First-principles data

Crystal, Symmetry, System, Functional, Remark, Density of electronic states g(E) within roughly 0.4 eV on either side of the Fermi level [states/eV per atom]
TaNbS4, "P-3m1, #164", "Br_S (site 1 of 4), 12.5% Br doping", LDA, -, 0.499
VSn2SSe5, -, freestanding sheet, PBEsol, -, 0.391
Rb2Bi3, Fmmm, "neutral Rb vacancy (10-fold site), 30-atom cell", PBE, -, 0.436
Ti2WSi2Ge4, "C2, #5", -, PBEsol+SOC, -, 0.330
Nb5C2N3, P-6m2, "Si substituting for C, 1 in 8", r2SCAN, -, 0.436
Zr2CSn MAX phase, -, "Vac_C^{0}, 32 atoms/cell", PBEsol, -, 0.449
MoSeTe, Pm, -, LDA, -, 0.344
D022 VAl3, "I4/mmm, #139", "Ge_Al (site 2 of 2), 1/27 substitution", PBE, -, 0.314
ThCr2Si2-type BaRu2As2, I4/mmm, "Sb substituting for As, 1 in 10", r2SCAN, -, 0.373
rhombohedral Sb, -, "Bi_Sb, 1/32 substitution", r2SCAN, -, 0.176
SnReS4, "P-6m2, #187", -, LDA, -, 0.351
Mo6IrPt, Pm-3, "Ni substituting for Pt, 1 in 4", r2SCAN, "doubtful: the average over energy may be far from the value at the Fermi level itself, and can even change the other way", 1.032
A15 Mo3Ga, "Pm-3n, #223", "Mo_Ga^{0}, 32 atoms/cell", PBE, -, 0.551
PbSiGe2, "Pmm2, #25", "Sb_Pb, 1/8 substitution", PBE, -, 0.161
WMo3Se2Te6, -, "W_Te^{0} (site 3 of 6) in a sheet, 24 atoms/cell", rVV10, -, 0.377
Ta2Si, "I4/mcm, #140", "Vac_Ta^{0}, 24 atoms/cell", LDA, -, 0.579
Co2Al5, "P63/mmc, #194", "Ni_Al (next to 10 Al and 3 Co), 1/20 substitution", PBEsol, -, 0.446
NbWS4, "P-6m2, #187", "Fe_Nb, 1/4 substitution", GFN1-xTB (tight binding), -, 0.299
shandite-type Rh3Pb2Se2, -, "Rh_Pb^{0} (6-fold site), 28 atoms/cell", LAK, -, 0.442
Mg4Cu3AuSn4, "P-43m, #215", -, PBE, -, 0.350
NbSe2, -, "As_Se in a sheet, 12.5% As doping", optB88-vdW, -, 0.755
Zr2Ti3N5, "R-3m, #166", "P_N (site 3 of 3), 20% P doping", SCAN, -, 0.425
Hf2Ti4C3N3, "C2, #5", "S_N (site 2 of 3), 1/9 substitution", r2SCAN, -, 0.303
ZrSeTe, "P3m1, #156", "H_i^{0}, 27 atoms/cell", LDA, -, 0.241